DFT results

orthorhombic ordered Sn0.5Si0.5C3 (space group #38), +1% uniaxial strain along [010] | mBEEF (remark: doubtful: the k-mesh, or the interpolation on it, may be too coarse) | optical reflectivity at a wavelength of 589 nm: 15.91 % | n at 589 nm: 1.458 | Im(ñ) at 589 nm: 0.946
tetragonal PrMo2Si2C (space group #123), -1.5% biaxial strain in the (001) plane | r2SCAN meta-GGA | optical reflectivity at a wavelength of 589 nm: 51.94 % | n at 589 nm: 3.171 | Im(ñ) at 589 nm: 2.999 | n at 193 nm: 1.898 | Im(ñ) at 193 nm: 2.369